Sc2InN3 (C2/m), neutral nitrogen vacancy (site 2 of 4), 24-atom cell, from the pure elements; DFT-LDA (remark: doubtful: it includes the strain energy of another functional's geometry); formation enthalpy: 2.98 eV
AlGaH6 (Imma), tin substitutional on aluminum, 1 in 4; revPBE (remark: doubtful: it includes the strain energy of another functional's geometry); substitution energy E_sub: 2.29 eV
SnBiSbTe4 (R3m); rev-vdW-DF2; calculated band gap E_g: 0.23 eV
PtAl (P4/mmm); revPBE; density of electronic states g(E) within roughly 0.2 eV on either side of the Fermi level: 0.332 states/eV per atom; Fermi velocity averaged over the Fermi surface: 9.249 10⁵ m/s
CdHgZn2S4(11-20) slab (P3m1), 3.9 Å film; GGA-PBEsol; conduction band minimum below the vacuum level: 3.74 eV
hexagonal NiS(10-10) slab, 5.9 Å film; GGA-PBE (remark: doubtful); density of electronic states g(E) within roughly 0.2 eV on either side of the Fermi level: 0.545 states/eV per atom
pyrite-type CdS2(001) slab, 6.3 Å film; PBE+rVV10L; conduction band minimum below the vacuum level: 3.89 eV
TaNb2WC2 (P3m1), neutral carbon vacancy (next to 3 Nb and 3 Ta), 24-atom cell, from the pure elements; GGA-PBE; formation enthalpy: 2.95 eV
InSe(010) slab (Pnnm), 5.6 Å film; PW91; calculated band gap E_g: 0.00 eV; vs measured: bulk InSe (phase not stated): band gap 1.32 eV (0 K)
tetragonal HfO2(100) slab, 9.0 Å film; DFT-LDA; ionization potential (IP): 5.34 eV
hcp Hf; GGA-PBE; lattice parameter a: 3.201 Å; unit-cell parameter c: 5.058 Å; vs measured: a = 3.194, c = 5.051 Å (hcp, 298 K, average for 100% Hf samples)
α-TiCl3 (R-3); r2SCAN+D3(BJ) (remark: doubtful: the run may have ended in a false, metastable or unconverged electronic or spin state); lattice parameter a: 5.968 Å; unit-cell parameter c: 17.45 Å; calculated density: 2.855 g cm⁻³; average nearest-neighbor distance ⟨d_NN⟩: 2.410 Å; average spacing between neighboring layers: 5.816 Å; vs measured: a = 6.122, c = 17.52 Å (α), density 2.71 g/cm³ (α, X-ray diffraction)